DFT results

Dissolved Sn in NiSi (Pnma) (rich limits set by the pure elements or spontaneous vacancies, ignoring other compounds) was studied in RPBE on r²SCAN geometries (remark: the same calculation in r2SCAN missed its lab check; this route is in doubt), where its activation energy for Si-vacancy-mediated diffusion at equilibrium under Ni-rich conditions, referenced to the most stable site equals 1.62 eV and its Si-rich equilibrium activation enthalpy of diffusion via V_Si, with its most stable site as the zero of energy equals 2.55 eV.